With HSE06 hybrid DFT, we obtain for F on Te's site in rhombohedral Sb2Te3 in R-3m (on the 3a site with 6 Sb neighbours at a mean 3.16 Å) (remark: this method missed its lab check) a highest stable charge of 1 e and a lowest stable charge of -1 e.

With HSE06 hybrid DFT, we obtain for Ge on Al's site in wurtzite AlN in P63mc (remark: this method missed its lab check) a highest stable charge of 1 e and a lowest stable charge of -1 e.

Calculations on Bi substituting for Y (BiY) in cubic yttrium(III) oxide in Ia-3 (8a site, CN = 6 (O), d_avg = 2.28 Å) with HSE06 hybrid DFT (remark: a further charge may be stable) yield a highest stable charge of 2 e and a lowest stable charge of -2 e.

Calculations on Ir on Zr's site in ZrSiO4 in I41/amd with HSE06 hybrid DFT (remark: a further charge may be stable) yield a highest stable charge of 2 e and a lowest stable charge of -3 e.

Calculations on B substituting for Se (BSe) in cristobalite-like germanium(IV) selenide in I-42d with r2SCAN+rVV10 with HSE06 band edges (remark: a further charge may be stable) yield a highest stable charge of -1 e and a lowest stable charge of -3 e.

Calculations on Cr substituting for Mo (CrMo) in 2H-molybdenum(IV) selenide with HSE06 hybrid DFT (remark: this method missed its lab check) yield a highest stable charge of 0.00 e and a lowest stable charge of -1 e.

Calculations on Ru substituting for Zr (RuZr) in baddeleyite (zirconium oxide) with DD-RSH-CAM (remark: a charge may not be stable; the carriers may be the host's own; a further charge may be stable) yield a highest stable charge of 4 e.

Calculations on F substituting for O (FO) in rutile titania with r2SCAN with HSE06 band edges (remark: a further charge may be stable; this method missed its lab check) yield a highest stable charge of 1 e and a lowest stable charge of 0.00 e.

With HSE06 hybrid DFT, we obtain for Y substituting for Pb (YPb) in orthorhombic lead zirconium oxide (4h Wyckoff site, 8 O neighbours, mean distance 2.73 Å) (remark: the carriers may be the host's own; this method missed its lab check) a highest stable charge of 1 e.

Calculations on a Co interstitial (Coᵢ) in cubic boron monoarsenide with r2SCAN with HSE06 band edges (remark: a lower state may be missing) yield a highest stable charge of 1 e and a lowest stable charge of -1 e.

With r2SCAN+rVV10 with HSE06 band edges, we obtain for Sn on Se's site in gamma-InSe in R3m (on the 3a site with 3 In neighbours at a mean 2.65 Å) (remark: a further charge may be stable) a highest stable charge of 0.00 e.

With HSE06 hybrid DFT, we obtain for F substituting for Sb (FSb) in gallium(III) antimonide (GaSb) (remark: a charge may not be stable) a highest stable charge of 2 e.

With HSE06 hybrid DFT, we obtain for Si substituting for Se (SiSe) in 2H-tungsten(IV) selenide a highest stable charge of 0.00 e.

With r2SCAN+rVV10 with HSE06 band edges, we obtain for Ge on Sb's site in zinc-blende InSb in F-43m (remark: this method missed its lab check) a highest stable charge of 0.00 e and a lowest stable charge of -1 e.

Calculations on Bi substituting for Si (BiSi) in β-trisilicon tetranitride with DD-RSH-CAM (remark: a further charge may be stable; this method missed its lab check) yield a highest stable charge of 1 e.

With HSE06 hybrid DFT, we obtain for Pt substituting for Si (PtSi) in zinc-blende Ge₀.₅Si₀.₅ a highest stable charge of 1 e and a lowest stable charge of -1 e.

Calculations on Cu substituting for Zn (CuZn) in zinc(II) oxide (ZnO) with r2SCAN with HSE06 band edges (remark: this method missed its lab check) yield a highest stable charge of 1 e.

Calculations on Cl substituting for S (ClS) in triclinic ordered GeSe₀.₇₅S₀.₂₅ in P-1 (atomically ordered alloy) with DD-RSH-CAM (remark: a further charge may be stable; this method missed its lab check) yield a highest stable charge of 1 e and a lowest stable charge of 0.00 e.

Calculations on B substituting for Si (BSi) in orthorhombic silicon carbodiimide nitride (Si₂CN₄) in Aea2 with DD-RSH-CAM (remark: a lower state may be missing; a further charge may be stable; this method missed its lab check) yield a highest stable charge of 1 e and a lowest stable charge of -1 e.

With r2SCAN+rVV10 with HSE06 band edges, we obtain for C on O's site in α-SnO in P4/nmm (remark: a further charge may be stable; this method missed its lab check) a highest stable charge of 0.00 e.

With DD-RSH-CAM, we obtain for Si substituting for O (SiO) in α-aluminium oxide a highest stable charge of 6 e and a lowest stable charge of -2 e.

With HSE06 hybrid DFT, we obtain for Be substituting for Si (BeSi) in tetragonal ordered Ge₀.₂₅Si₀.₇₅ in P-4m2 (ordered alloy, 2g site coordinated by 2 Si and 2 Ge, mean distance 2.38 Å) (remark: a further charge may be stable; this method missed its lab check) a highest stable charge of 0.00 e and a lowest stable charge of -2 e.

With HSE06 hybrid DFT, we obtain for Sn substituting for Pb (SnPb) in rhombohedral ordered PbZr₀.₅Ti₀.₅O₃ in R3m (3a site, CN = 9 (O), d_avg = 2.77 Å) a highest stable charge of 2 e and a lowest stable charge of 0.00 e.

With DD-RSH-CAM, we obtain for Ga on Sr's site in cubic SrTiO3 in Pm-3m (remark: this method missed its lab check) a highest stable charge of 1 e and a lowest stable charge of -1 e.